Calculated properties

| Compound | Symmetry | Case | Method | Remark | Result |
|---|---|---|---|---|---|
| PrNiGa | P4/nmm, tetragonal | - | DFT-r2SCAN | - | V/N 20.6 A^3/atom |
| Ba2Mo2O4(OH)F7 | P1 | - | DFT-r2SCAN | - | energy gain upon hole self-trapping 1.45 eV; separation between the STH level and the top of the valence band 3.41 eV |
| NaLi2Al3Sb2Te2Br2 | P-4m2, tetragonal | - | DFT-HSE06 | - | calculated minimum direct band gap 2.17 eV |
| HfZn2Al | P4/mmm | (211) surface | DFT-r2SCAN | - | work function Φ 4.00 eV |
| CuBe3AlO5 | P63mc, hexagonal | - | r²SCAN+U | - | elastic shear modulus 116 GPa; modulus of elasticity in tension 294 GPa |
| Hf2BTe | P63/mmc, hexagonal | - | DFT-r2SCAN | - | ρ 11.00 g/cm^3; ΔE vs. competing phases -27 meV atom⁻¹; cohesive energy (E_coh) 6.16 eV/atom; electronic density of states at the Fermi level N(EF) 0.47 per eV per atom |
| Cs2CaSnBr6 | P21/c, monoclinic | - | r²SCAN+rVV10 | - | calculated minimum direct band gap 1.74 eV |
| CsCu5O3 | R-3m | (11-23) surface | r²SCAN+U+rVV10 | perhaps lowered by a distortion | surface formation energy 0.67 J/m2 |
| CoNb2S6 | P-3m1 | - | r²SCAN+rVV10 | - | elastic shear modulus 28 GPa; modulus of elasticity in tension 72 GPa |
| ZnB2O4 | I-4 | - | r²SCAN+U | - | magnetic moment 0.00 μB/atom |
| TaHg2Ga | P4/mmm, tetragonal | - | DFT-r2SCAN | - | V/N 18.5 A^3/atom |
| Co2Zn | P43212, tetragonal | - | DFT-r2SCAN | - | bulk modulus K 161 GPa |
| BaW4N5(110) | P4/mmm, tetragonal | - | r²SCAN+rVV10 | - | work function Φ 3.92 eV |
| Lu7CmMo12O48 | P1, triclinic | - | DFT-HSE06 | - | calculated band gap 4.96 eV |
| MnCoRuSn | F-43m | - | RPBE | on (110) | PZC (RPBE) -0.40 V; Cdl (RPBE) 18.1 μF/cm² |
| CuSi2P3 | Cc, monoclinic | - | DFT-HSE06 | - | calculated minimum direct band gap 0.98 eV; ρ 3.28 g/cm^3 |